The reaction [C4H9S]* + Si(OH)(OtBu)3 → OH* + [C4H9S]Si(OtBu)3 (Si(OH)(OtBu)3 = tris(tert-butoxy)(hydroxy)silane) at a full inhibitor layer of butanethiol (bound by BuSH → C4H9S* + ½ H2; 5.7 per nm²), less one molecule per cell, on bare Ru(0001) (1.57 nm² cell, gas at 10 Pa) was studied in transition-state theory on r²SCAN+rVV10 (remark: not checked against measurements; a surface atom is drawn up, over an unknown barrier; an inhibitor lifts off the surface, over an unknown barrier; from a constrained structure, not a true saddle; with estimated vibrations), where its log10 of the prefactor of the reaction from the adsorbed state in s⁻¹ (250 °C) equals 13.5 and its log10 of the rate constant of the reaction from the adsorbed state in s⁻¹ (250 °C) equals -56.4.

Within transition-state theory on r²SCAN+rVV10, the reaction [C5H8N]* + Hf(NMe2)4 → NMe2* + [C5H8N]Hf(NMe2)3* (Hf(NMe2)4 = tetrakis(dimethylamido)hafnium) at a full inhibitor layer of pentanenitrile (bound by BuCN → C5H8N* + ½ H2; 2.7 per nm²) on bare W(110) (1.48 nm² cell, gas at 10 Pa) (remark: not checked against measurements; the product can fall back, so it assumes a further step that takes 1 s; the top may be a constrained point on the way into the layer; with estimated vibrations) is found to have a log10 of the net rate per site in s⁻¹, ignoring competing reactions (150 °C) of -19.8, a log10 of the net rate per site in s⁻¹, ignoring competing reactions (250 °C) of -19.8 and a log10 of the net rate per site in s⁻¹, ignoring competing reactions (350 °C) of -19.8.

The reaction MoH2(C5H5)* + H2 → MoH3* + CpH on methylated amorphous SiO2 (a model of SiOCH), with 2.8 Si-CH3 and 1.4 OH per nm², carrying the product of O-H* + MoCp2H2 → O-MoH2(C5H5)* + CpH (A = 1.45 nm² per cell) was studied in rev-vdW-DF2//r²SCAN+rVV10 (remark: not checked against measurements; one patch of a glass that a learned potential made; the slab may have a lower form), where its reaction energy (from the separated reactants to the separated products) equals 3.21 eV.

The reaction Ru(chd)(CO)3 → Ru(CO)3* + chd* (Ru(chd)(CO)3 = tricarbonyl(1,3-cyclohexadiene)ruthenium) at a full inhibitor layer of 3-hexyne (bound by hexyne → C6H9* + ½ H2; 2.7 per nm²), less one molecule per cell, on bare Cu(111) (1.48 nm² cell) was studied in r²SCAN+rVV10 (remark: the inhibitors move aside, over an unknown barrier), where its reacting Ru-C distance at the transition state (shortest of 4) equals 3.12 Å, its reacting Ru-C distance at the transition state (longest of 4) equals 4.07 Å, its reacting Ru-Cu distance at the transition state equals 2.60 Å and its reacting C-Cu distance at the transition state equals 4.70 Å.

Within transition-state theory on rev-vdW-DF2//r²SCAN+rVV10, the reaction O-H* + ZrCl4 → O-ZrCl3* + HCl at a full inhibitor layer of butanethiol (bound by BuSH + OH* → C4H9S* + H2O; 3.3 per nm²) on amorphous HfO2 with 6.7 OH per nm² (1.19 nm² cell, gas at 10 Pa) (remark: not checked against measurements; from a constrained structure, not a true saddle; one patch of a glass that a learned potential made; the separated products may be too high; with estimated vibrations) is found to have a log10 of the net rate per site in s⁻¹, ignoring competing reactions (150 °C) of 4.0, a log10 of the net rate per site in s⁻¹, ignoring competing reactions (250 °C) of 3.5 and a log10 of the net rate per site in s⁻¹, ignoring competing reactions (350 °C) of 2.7.

Within rev-vdW-DF2//r²SCAN+rVV10, the reaction CH3O3S* → CH3O2S* + O* at a full inhibitor layer of methanesulfonic acid (bound by MeSO3H → CH3SO3* + ½ H2; 5.6 per nm²) on bare TiN(100) slab (A = 1.78 nm² per cell) (remark: r2SCAN+rVV10 missed its lab check on layers' densities and losses; the products may lie far above their lowest places) is found to have a reaction energy (to the adsorbed products) of 1.55 eV.

The reaction RuCpEt(CO)2 → Ru(C5H5)Et(CO)* + CO* (RuCpEt(CO)2 = dicarbonyl(cyclopentadienyl)(ethyl)ruthenium) on non-crystalline RuO2 skin on Ru(0001) carrying 3.8 OH groups per nm² (native oxide of ruthenium, modelled) (A = 1.57 nm² per cell) was studied in optB88-vdW//r²SCAN+rVV10 (remark: not checked against measurements; its electronic state is in doubt; one patch of a glass that a learned potential made), where its reaction energy (from the separated reactants to the adsorbed products) equals -0.63 eV.

Within r²SCAN+rVV10, the reaction Hf(NEtMe)4 → Hf(NEtMe)3* + NEtMe* (opening one of the surface's Si-N bonds; Hf(NEtMe)4 = tetrakis(ethylmethylamido)hafnium) on amorphous Si3N4 with 4.3 F and 4.3 NH per nm² (1.16 nm² cell) (remark: its edge-sharing tetrahedra may be unusually reactive; one patch of a glass that a learned potential made; the slab has a lower form) is found to have a length of the new Hf-N bond in the product of 2.09 Å and a length of the new N-Si bond in the product of 1.70 Å.